Simulation summary

In the lab, unstrained Si3N4 (γ, spinel, Fd-3m) shows a band gap of 5.05 eV. Within HSE06@PBE, γ-trisilicon tetranitride (+0.5% biaxial strain in the (001) plane) is found to have a calculated E_gap of 4.6 eV.
NaMg14Ta in P-6m2 was studied in LDA (VWN), where its calculated E_gap equals 0.0 eV.
Al3InN4 in P3m1 (-3.6% uniaxial strain along [0001], other dimensions held) was studied in GGA-PBEsol, where its calculated E_gap equals 1.7 eV.
Within LDA, MoZrO5 in Pm is found to have a calculated E_gap of 0.6 eV.
MgZnSi2O6 in R3 was studied in HSE06@PBE, where its calculated E_gap equals 6.7 eV.
In2PSb in Cm was studied in GGA-PBEsol, where its calculated E_gap equals 0.0 eV.
When unstrained GaAs0.5Sb0.5 (alloy, F-43m) is measured, the band gap is 0.81 eV. Within GGA-PBE, CuAu-ordered Ga2SbAs in P-4m2 (+2.25% shear strain between [110] and [001]) is found to have a calculated E_gap of 0.0 eV.
TaLaBa2O6 in C2/m was studied in HSE06, where its calculated E_gap equals 5.1 eV.
Within r2SCAN+rVV10, Ni2Zr3RuSi3 in P3m1 is found to have a calculated E_gap of 0.0 eV.
MoNb2GeSi5 in Cm was studied in GGA-PBE, where its calculated E_gap equals 0.0 eV.
Within PBE+D3(BJ), Hf3S4Se2 in P-3m1 (+2.25% shear strain between [0001] and [1-100]) (remark: doubtful: the gap is so narrow that the bands may be crossed or inverted) is found to have a calculated E_gap of 0.1 eV.
Within GGA-PBE, Sn2In3Cu3 in P4mm is found to have a calculated E_gap of 0.0 eV.
PtMgSr3O6 in R-3c (-0.8% uniaxial strain along [1-100]) was studied in HSE06@PBE, where its calculated E_gap equals 4.6 eV.
Within HSE06@PBE, B2NP in Cm (-0.75% biaxial strain in the (001) plane) is found to have a calculated E_gap of 1.5 eV.
An isolated sheet of Hg6Si2O7 (+1.2% uniaxial strain along a shortest lattice vector) was studied in LDA, where its calculated E_gap equals 2.1 eV.
CuGe2Zn3O6 in P4mm (at 1.5 GPa) was studied in GGA-PBEsol, where its calculated E_gap equals 0.0 eV.